formula, space group, case, method, remark, result
Yb2SnGe2 (ytterbium tin germanide), P4/mbm, -, r²SCAN, "doubtful: the average over energy may be far from the value at the Fermi level itself, and can even change the other way", electronic DOS in a window of about ±0.4 eV centered on the Fermi energy 4.247 states/eV per atom
2H-TaSe2, P63/mmc, "Sr substituting for Ta, 1 in 8", r²SCAN+D3(BJ), "doubtful: the cells may differ in a second way, such as a distortion that only some of them made, so their differences needn't come from the stated change", electronic DOS in a window of about ±0.4 eV centered on the Fermi energy 0.564 states/eV per atom
Sn5Ge9Si2, Cm, "neutral Sn-on-Ge antisite (site 7 of 9), 48-atom cell", r²SCAN+D3(BJ), -, electronic DOS in a window of about ±0.4 eV centered on the Fermi energy 0.075 states/eV per atom
Sr2RuAlO6, Fm-3m, "neutral Sr vacancy, 40-atom cell", GGA-PBEsol, "not the ground state; doubtful: the moment doesn't fit the electron count, so bands are partly filled on this k-mesh", electronic DOS in a window of about ±0.4 eV centered on the Fermi energy 0.394 states/eV per atom; spin polarization ratio near the Fermi energy 22.00 %; total spin moment m_s of the cell 7.87 μ_B; largest atomic spin magnetic moment 1.206 μ_B
ordered Hf0.5Zr0.5TaSn, Fmm2, -, GGA-PBEsol, -, electronic DOS in a window of about ±0.4 eV centered on the Fermi energy 0.557 states/eV per atom; Voigt–Reuss–Hill shear modulus 41.69 GPa; isotropic Young's modulus in the Voigt–Reuss–Hill (VRH) scheme 114.0 GPa; Poisson's ratio from the Hill-averaged bulk and shear moduli 0.367; isotropic aggregate V_P 4.110 km s⁻¹; polycrystalline transverse sound velocity 1.885 km s⁻¹
La-Mn compound LaMn12, I4/mmm, -, BEEF-vdW, doubtful, electronic DOS in a window of about ±0.4 eV centered on the Fermi energy 1.326 states/eV per atom; spin polarization ratio near the Fermi energy -6.95 %; largest atomic spin magnetic moment 1.557 μ_B
Y-Sc-In compound Y5Sc4In4, I4/m, -, GGA-PBEsol, -, electronic DOS in a window of about ±0.4 eV centered on the Fermi energy 1.116 states/eV per atom; Voigt–Reuss–Hill shear modulus 21.17 GPa; isotropic Young's modulus in the Voigt–Reuss–Hill (VRH) scheme 56.57 GPa; elastic stiffness coefficient c11 65.71 GPa; elastic stiffness coefficient c12 51.26 GPa; elastic stiffness coefficient c13 48.72 GPa
U-Ni-Sn compound U2Ni2Sn, P4/mbm, "Co(Ni), 12.5% Co", r²SCAN, -, electronic DOS in a window of about ±0.4 eV centered on the Fermi energy 1.270 states/eV per atom; spin polarization ratio near the Fermi energy 37.42 %; total spin moment m_s of the cell 7.404 μ_B; largest atomic spin magnetic moment 1.052 μ_B
Sc-Ni-Zn compound ScNi2Zn10, P-1, "Sc(Ni)^{×} (site 2 of 2), 26-atom cell", GGA-PBEsol, -, electronic DOS in a window of about ±0.4 eV centered on the Fermi energy 0.404 states/eV per atom
Nb4FeP, P4/mcc, "Zr substituting for Nb, 1 in 16", r²SCAN+SOC, -, electronic DOS in a window of about ±0.4 eV centered on the Fermi energy 0.885 states/eV per atom
NbCu2, P63/mmc, -, OFR2, -, electronic DOS in a window of about ±0.4 eV centered on the Fermi energy 1.096 states/eV per atom
Y3ZnN (yttrium zinc nitride), Pnma, -, BEEF-vdW, "doubtful: the average over energy may be far from the value at the Fermi level itself, and can even change the other way", electronic DOS in a window of about ±0.4 eV centered on the Fermi energy 0.393 states/eV per atom
In2HgTe2 (indium mercury telluride), P-1, -, r²SCAN, -, electronic DOS in a window of about ±0.4 eV centered on the Fermi energy 0.340 states/eV per atom
Ir-In-Al compound Ir3InAl2, P4/mmm, -, HSE, doubtful, electronic DOS in a window of about ±0.4 eV centered on the Fermi energy 0.190 states/eV per atom
Ca-Ni-Ga compound CaNi2Ga2, I4/mmm, "V(Ni)^{×}, 25-atom cell", GGA-PBEsol, -, electronic DOS in a window of about ±0.4 eV centered on the Fermi energy 0.595 states/eV per atom
YFeC (yttrium iron carbide), P4_2/mmc, -, r²SCAN, -, electronic DOS in a window of about ±0.4 eV centered on the Fermi energy 0.639 states/eV per atom; spin polarization ratio near the Fermi energy -44.80 %; largest atomic spin magnetic moment 1.897 μ_B
BaScP (barium scandium phosphide), P4/nmm, -, OFR2, -, electronic DOS in a window of about ±0.4 eV centered on the Fermi energy 0.951 states/eV per atom
Sc3Hf5N8 (scandium hafnium nitride), R-3m, -, r²SCAN+SOC, -, electronic DOS in a window of about ±0.4 eV centered on the Fermi energy 0.250 states/eV per atom
Ba4Ga2O (barium gallium oxide), P2_1/m, "Ga(i)^{×}, 28-atom cell", LDA, -, electronic DOS in a window of about ±0.4 eV centered on the Fermi energy 0.659 states/eV per atom
Ca-Y-Al compound CaY2Al9, R-3m, -, r²SCAN+SOC, -, electronic DOS in a window of about ±0.4 eV centered on the Fermi energy 0.424 states/eV per atom
Sc8C5 (scandium carbide), C2/m, "V(C)^{×} (site 2 of 3), 26-atom cell", HSE, -, electronic DOS in a window of about ±0.4 eV centered on the Fermi energy 0.500 states/eV per atom
Nb2W2S5Se3, Pm, "Cl substituting for S (site 2 of 5), 1 in 10", HSE06+D3(BJ), -, electronic DOS in a window of about ±0.4 eV centered on the Fermi energy 0.303 states/eV per atom
TiWMo2Si8 (titanium tungsten molybdenum silicide), P4/mmm, "Ag(Mo), 1 in 8", HSE, -, electronic DOS in a window of about ±0.4 eV centered on the Fermi energy 0.191 states/eV per atom
AlTa2W5, Pm, -, LAK, -, electronic DOS in a window of about ±0.4 eV centered on the Fermi energy 0.517 states/eV per atom
Ba-Mg-In compound BaMgIn3, I-4m2, -, r²SCAN, -, electronic DOS in a window of about ±0.4 eV centered on the Fermi energy 0.302 states/eV per atom; Voigt–Reuss–Hill shear modulus 28.17 GPa; isotropic Young's modulus in the Voigt–Reuss–Hill (VRH) scheme 68.39 GPa; Poisson's ratio from the Hill-averaged bulk and shear moduli 0.214; isotropic aggregate V_P 3.686 km s⁻¹; polycrystalline transverse sound velocity 2.224 km s⁻¹
HfTi2Se6 (hafnium titanium selenide), P-31c, -, MS-B86bl, -, electronic DOS in a window of about ±0.4 eV centered on the Fermi energy 0.242 states/eV per atom
Nb4VN5 (niobium vanadium nitride), P-6m2, -, r²SCAN+D3(BJ), -, electronic DOS in a window of about ±0.4 eV centered on the Fermi energy 0.148 states/eV per atom
MgLa3O (magnesium lanthanum oxide), Pm-3m, "V(Mg)^{×}, 40-atom cell", TASK, -, electronic DOS in a window of about ±0.4 eV centered on the Fermi energy 0.785 states/eV per atom
TaIrSi (tantalum iridium silicide), Pnma, -, rev-vdW-DF2, -, electronic DOS in a window of about ±0.4 eV centered on the Fermi energy 0.311 states/eV per atom
La-Co-Al compound LaCoAl, Pbcm, "Ir(Co), 1 in 8", HSE, doubtful: it relaxed to a cell whose proportions differ from the given one's by over 8%, electronic DOS in a window of about ±0.4 eV centered on the Fermi energy 0.372 states/eV per atom
Ag-Sn compound AgSn4, C2/m, -, r²SCAN, -, electronic DOS in a window of about ±0.4 eV centered on the Fermi energy 0.420 states/eV per atom
Mo3B2 (molybdenum boride), P4/mbm, -, PBEsol+SOC, -, electronic DOS in a window of about ±0.4 eV centered on the Fermi energy 0.517 states/eV per atom